When Zn cluster with 6 atoms on Co(0001) (lowest-energy 3D or upright configuration) is calculated with RPBE, the shortest Zn-Zn distance in the cluster is 2.56 Å, the distance to the nearest surface Co atom is 2.47 Å, the cluster charge by Bader (QTAIM) partitioning is 0.48 e, the sum of the Hirshfeld spin moments of the cluster atoms is 0.0 Bohr magnetons and the metal–support adhesion energy of the whole cluster, with the free cluster held in its adsorbed shape (positive if bound) is 5.86 eV.
We ran rev-vdW-DF2 on Br in place of one Ti atom 2.8 Å below the Si/Ti-terminated C54-TiSi2(131) surface (axes a < b < c, Br relaxes off the site) (remark: this method missed its lab check on pure metals; a host atom moved far off its site; metastable, as a structure with a displaced host atom lies over 1 eV lower; reference state: a host atom moved far off its site; reference state: metastable, as a structure with a displaced host atom lies lower) and found that its ΔE$_{seg}$ (this site minus the equivalent site at 4.6 Å depth) is -0.30 eV.
We ran DFT (r2SCAN) on a Zn atom (bonded to 4 O; 3.76 Å from the defect) at an O vacancy (charge 0; the missing O was bonded to 3 Ga; nearest metals Ga at 1.5 Å, Ga at 1.9 Å, Ga at 2.1 Å, Zn at 3.2 Å and Zn at 3.6 Å) in amorphous ternary oxide containing gallium and zinc in a mole ratio of 1 to 1 (remark: not checked against measurements; a learned potential made the glass; includes a lasting rearrangement of the glass; with the core hole its sign may differ) and found that its initial-state Zn 1s core-level binding energy shift relative to the Zn average in the defect-free film is 0.26 eV and its Zn 1s binding energy shift in the initial-state approximation, relative to the same atom without the defect is 0.17 eV.
We ran HSE06 on r2SCAN geometries on an In atom (bonded to 5 O at 2.05 to 2.20 Å) in amorphous In-Ga-Zn oxide (In:Ga:Zn = 2:1:3) (defect-free, quenched sample 6) (remark: such values missed their lab check, which had only other elements; a learned potential made the glass) and found that its ¹¹⁵In quadrupolar coupling constant C_Q is 216 MHz.
We ran rev-vdW-DF2 on an ordered monolayer of the phosphonic acid C8H19O3P (R-PO(OH)2 → RPO3H* + H*, R = octyl, H* on a surface anion) on bare tetragonal SrTiO3(001), SrO-ended (coverage 4.95 molecules nm⁻², 3 per surface cell) (remark: this kind of calculation missed its lab check) and found that its film thickness from the topmost atom of the uncoated substrate to the topmost atom of the monolayer, ignoring hydrogen is 12.5 Å.
We ran r2SCAN+rVV10 on rev-vdW-DF2 geometries on an ordered monolayer of the aminosilane C14H16F17NSi (O-H* + R-SiMe2(NMe2) → O-SiMe2R* + HNMe2, R = 1H,1H,2H,2H-perfluorodecyl) on hydroxylated monoclinic HfO2(-111), with 2.3 terminal OH and 2.3 bridging OH per nm² (2.29 molecules per nm², 1 per cell) (remark: not checked against measurements) and found that its SAM formation energy per molecule vs the unfunctionalized surface and gas-phase precursor (negative if exothermic) is -1.82 eV.
When an O atom (bonded to 4 In; 3.34 Å from the defect) at an O vacancy (charge 0; the missing O was bonded to 1 In, 2 Ga and 1 Zn; nearest metals Ga at 1.6 Å, Ga at 1.6 Å, In at 2.2 Å, Zn at 2.4 Å and In at 3.7 Å) in non-crystalline In–Ga–Zn oxide with [In]:[Ga]:[Zn] = 2:1:1 is calculated with DFT (r2SCAN) (remark: such values missed their lab check; a learned potential made the glass; the sign means little, as η is near 1), the NQCC C_Q for ¹⁷O is 1.93 MHz and the quadrupolar asymmetry parameter η$_{Q}$ is 0.94.
We ran harmonic transition-state theory on RPBE//rev-vdW-DF2 on the reaction Ru(chd)(CO)3* → Ru(cyclo[CH2CHCHCHCHCH])(CO)3* + H* on Al-terminated RuAl(100) precovered with 1.9 CH3CH(CH2)CH3 per nm² (1.61 nm² cell, chd: 1,3-cyclohexadiene) (remark: any barrier to entering the layer is left out; may be too fast, as any rise to the separated fragments isn't counted) and found that its log10 of the unblocked reaction probability per gas-surface encounter at 300 °C (no blocking by the layer) is -20.7.